* calcium magnesium oxide [P4/mmm]: TPSS (remark: doubtful: it includes the strain energy of another functional's geometry) energy of mixing from CaO and MgO in the Fm-3m structure 165.1 meV/atom